{"formula": "Li1 Lu1 S1 Te1 (11-20) surface", "sg": "P3m1", "case": "slab thickness = 12.2 Å", "xc": "HSE06", "computed smallest valence-to-conduction band gap at the same k-point [eV]": 2.928}
{"formula": "RbNa2TaSe4", "sg": "I-42m", "case": "(100) surface, 15.1 Å film", "xc": "r²SCAN", "electron affinity [eV]": 3.77}
{"formula": "Al3 Cu3 Ni2", "sg": "P-62m", "case": "zinc-for-aluminum substitution (ZnAl), 1 out of 9", "xc": "PBEsol", "ΔE_sub [eV]": 0.73}
{"formula": "Ir1 Nb2 Si2", "sg": "P4/mbm", "xc": "r²SCAN", "density of states within about 0.2 eV of the Fermi energy [states/eV per atom]": 0.806}
{"formula": "Al1 Co4 Nb1", "sg": "F-43m", "case": "cadmium-for-aluminum substitution (CdAl), 1 out of 4", "xc": "MS0", "remark": "doubtful: it includes the strain energy of another functional's geometry", "ΔE_sub [eV]": 1.37}
{"formula": "Ga2 In2 S3 Se1", "case": "2D sheet", "xc": "PBEsol", "average electron effective mass [m_e]": 0.21}
{"formula": "Ga1 Ir1 Rh1 Zn1 (110) surface", "sg": "F-43m", "case": "slab thickness = 4.2 Å", "xc": "HSE06", "remark": "doubtful: it includes the strain energy of another functional's geometry", "surface energy [J/m2]": 2.02}
{"formula": "Co1 Fe4 Ni15", "sg": "P4/mmm", "xc": "PBEsol", "density of states within about 0.4 eV of the Fermi energy [states/eV per atom]": 0.982, "DOS spin polarization near EF [%]": -64.66, "largest local spin magnetic moment μ_spin [μB]": 2.878}
{"formula": "Mg1 Pb2 Se5 Sn2", "sg": "Imm2", "xc": "HSE06", "computed largest energy gap near the Fermi level [eV]": 0.403, "computed gap between the highest occupied and lowest unoccupied levels [eV]": 0.403}
{"formula": "Pb2CdTe3", "sg": "Immm", "case": "(001) surface, 13.2 Å film", "xc": "r²SCAN", "electron affinity [eV]": 3.86}
{"formula": "NbO-type molybdenum mononitride", "case": "neutral boron in an interstitial position (B_i), 24 atoms per supercell", "xc": "LDA", "density of states within about 0.4 eV of the Fermi energy [states/eV per atom]": 0.450}
{"formula": "Pt1 Se1 Te1 (010) surface", "sg": "C2/m", "case": "slab thickness = 6.0 Å", "xc": "HSE06", "computed band gap Eg [eV]": 0.00}
{"formula": "pentaniobium trisilicide", "sg": "P6_3/mcm", "case": "iron-for-silicon substitution (FeSi), 1 out of 12", "xc": "r2SCAN+rVV10", "ΔE_sub [eV]": 2.38}
{"formula": "Be1 Cs4 P2 (10-10) surface", "sg": "R-3m", "case": "slab thickness = 8.6 Å", "xc": "PBEsol", "ionization energy [eV]": 1.58}
{"formula": "Al4 Ni1 Pb4 Pd3", "sg": "P-43m", "xc": "PET-OMat-S (machine-learned potential)", "shear modulus (VRH average) [GPa]": 16.17, "polycrystalline Young's modulus (Hill) [GPa]": 45.65, "highest zone-center phonon frequency of the computed cell [cm-1]": 209.1, "energy relative to the composition-weighted average of NiAlPb and PdAlPb in their F-43m forms [meV atom⁻¹]": -1.055, "Poisson's ratio (Hill)": 0.412, "longitudinal wave speed cL in a polycrystal [km s⁻¹]": 3.530}
{"formula": "Ga3 Ti5 (101) surface", "sg": "I4/mcm", "case": "slab thickness = 4.4 Å", "xc": "r²SCAN", "surface energy [J/m2]": 1.85}